Q: What does DFT-LDA give for a neutral vacancy (V_{C}) in C (space group P6/mmm) (72-atom cell, from the pure elements) (remark: doubtful: it includes the strain energy of another functional's geometry)?
A: The formation energy is 8.38 eV.
When C (graphite, P63/mmc) is measured, the vacancy formation energy is 7 eV (for C).

Task: estimate the GGA-PBEsol result for a neutral niobium-on-tantalum antisite defect (Nb_{Ta}) in TaNbPd (space group P4/nmm) (24-atom cell, from the pure elements).
Answer: formation energy 0.11 eV

Q: What does GGA-PBEsol give for a neutral silicon-site vacancy (V_{Si}) (site 4 of 8) in Hf₂TiNbSi₈ (space group Pm) (24-atom cell, from the pure elements)?
A: The formation energy is 1.34 eV.

Q: What does HSE give for a neutral Pd vacancy (site 2 of 2) in YPd4Zn8 (space group C2/m) (26-atom cell, from the pure elements) (remark: doubtful: it includes the strain energy of another functional's geometry)?
A: The formation energy is 2.17 eV.

Q: What does SCAN+rVV10 give for a neutral rhodium-site vacancy (V_{Rh}) (site 1 of 2) in TaRu₂RhAl₂ (space group P4mm) (48-atom cell, from the pure elements) (remark: doubtful: it includes the strain energy of another functional's geometry)?
A: The formation energy is 3.05 eV.

Q: What does GGA-PBEsol give for a neutral silicon-site vacancy (V_{Si}) (6-fold site) in Pt₂PdSi₄ (space group R3̄m) (28-atom cell, from the pure elements)?
A: The formation energy is 1.37 eV.

Q: What does r2SCAN+SOC give for a neutral zirconium-on-titanium antisite defect (Zr_{Ti}) (site 5 of 5) in ordered Zr₀.₂₅Ti₀.₇₅Si₀.₈₇₅Ge₀.₁₂₅ (space group Cm) (32-atom cell, from the pure elements) (remark: doubtful: it includes the strain energy of another functional's geometry)?
A: The formation energy is -0.37 eV.

Q: What does DFT-LDA give for a neutral native tellurium interstitial (Teᵢ) in ordered MoS₁.₅Te₀.₅ (space group P2/m) (24-atom cell, from the pure elements) (remark: doubtful: it includes the strain energy of another functional's geometry)?
A: The formation energy is 1.69 eV.

Task: estimate the rMS-RPBEl result for a neutral titanium-on-aluminum antisite defect (Ti_{Al}) (next to 8 Al and 4 Nb) in Ti₃Nb₃Al₁₀ (space group Cmmm) (32-atom cell, from the pure elements) (remark: doubtful: it includes the strain energy of another functional's geometry).
Answer: formation energy 0.08 eV

Q: What does optPBE-vdW give for a neutral zinc-site vacancy (V_{Zn}) (site 3 of 4) in Mg₃IrZn₈ (space group P3m1) (36-atom cell, from the pure elements) (remark: doubtful: it includes the strain energy of another functional's geometry)?
A: The formation energy is -0.16 eV.

Q: What does SCAN+rVV10 give for a neutral selenium-site vacancy (V_{Se}) (6-fold site) in KCu₃Se₂ (space group C2/m) (36-atom cell, from the pure elements) (remark: doubtful: it includes the strain energy of another functional's geometry)?
A: The formation energy is 2.38 eV.

Q: What does PET-OMAD-S (machine-learned potential) give for a neutral selenium-on-molybdenum antisite defect (Se_{Mo}) in NbMoS₂Se₂ (space group P6̄m2) (24-atom cell, from the pure elements) (remark: doubtful: it includes the strain energy of another functional's geometry)?
A: The formation energy is 4.49 eV.

Q: What does PET-OMat-S (machine-learned potential) give for a neutral molybdenum-site vacancy (V_{Mo}) in HfMoFe₄ (space group F4̄3m) (24-atom cell, from the pure elements)?
A: The formation energy is 1.80 eV.

Q: What does r²SCAN give for a neutral aluminum-on-tin antisite defect (Al_{Sn}) in YAlSn₂ (space group P4/mmm) (32-atom cell, from the pure elements)?
A: The formation energy is 0.06 eV.

Task: estimate the GGA-PBEsol result for a neutral Y-on-Ni antisite (next to 12 Ni, 1 Si and 1 Y) in YNi11Si (space group C2/m) (26-atom cell, from the pure elements).
Answer: formation energy -0.67 eV

Task: estimate the HSE result for a neutral thallium-site vacancy (V_{Tl}) in RbTlC₂O₆ (space group R3̄) (40-atom cell, from the pure elements) (remark: doubtful: it includes the strain energy of another functional's geometry).
Answer: formation energy 7.25 eV